First-principles data

Crystal; Symmetry; System; Functional; Remark; Result
B₄BeZr; Cmmm, No. 65; -; the learned potential PET-MAD, at its own relaxed structure and not DFT's; -; "volume in a learned potential, at its own relaxed structure 8.49 Å³ per atom; formation energy in a learned potential, at its own relaxed structures -0.530 eV per atom; energy above rivals in a learned potential, at its own relaxed structures 46 meV per atom"
BrIO₂Sb₂; Cm, No. 8; -; r2SCAN+rVV10; -; energy of formation -1.0 eV/atom
BiO₂Th₂; I4/mmm, No. 139; -; DFT (r2SCAN); -; "density 11.06 g/cm³; cohesive energy 6.80 eV/atom; states at Fermi level 0.022 per eV per atom"
CaPdPtGe2; I-4m2; -; DFT (r2SCAN); -; "density 8.59 g/cm³; energy above competing phases 23 meV/atom; cohesive energy 4.69 eV/atom; states at Fermi level 0.49 per eV per atom"
AcBr₂La; P-3m1, No. 164; -; r2SCAN+rVV10; -; energy of formation -1.5 eV/atom
In₄Rb; I4/mmm, No. 139; -; DFT (r2SCAN); -; phonon-limited resistivity at 300 K 23 μΩ cm
IrPtBe2; Fm-3m; -; DFT (r2SCAN); -; volume 11 Å³/atom
SrBeF4; Pnma; -; DD-r2SCANH with spin-orbit coupling; -; excess of the least direct gap over the band gap by DD-r2SCANH 0.00 eV
ordered Cd₀.₂₅Zn₀.₇₅S; P-43m, No. 215; -; DFT (r2SCAN); -; volume 21 Å³/atom
BaLi₄; I4/mmm, No. 139; element: Ba; PBEsol, harmonic; -; "lowest optical phonon at Γ (negative if imaginary) by PBEsol 101 cm⁻¹; highest phonon at Γ without the LO shift by PBEsol 291 cm⁻¹; lowest phonon among the waves that double the cell (negative if imaginary) by PBEsol -43 cm⁻¹; most imaginary phonon (negative, or 0 if there is none) by PBEsol -43 cm⁻¹; top of the phonon spectrum by PBEsol 299 cm⁻¹"
AsORh; P2₁3, No. 198; -; DFT-PBE; -; net moment 0.0 μB/atom
Ca₄MnO₆; R-3c, No. 167; -; DFT (r2SCAN); -; energy of formation -2.9 eV/atom
BaCaClN; R-3m, No. 166; non-spin-polarized; r2SCAN+rVV10; -; "density 4.17 g/cm³; cohesive energy 4.37 eV/atom"
AlGePd; F-43m, No. 216; -; r2SCAN, for the best-conducting or the mean polarisation; above a zero of ε1 at 2.10 eV that is too damped to count; energy of the lowest plasmon for the best-conducting or the mean polarisation 16.64 eV
CMo₂Si₃Ti₃; C222₁, No. 20; -; DFT (r2SCAN); -; volume 13 Å³/atom
LaPS₃Se; Pnnm, No. 58; -; DFT (r2SCAN); -; electronic permittivity by r2SCAN 5.84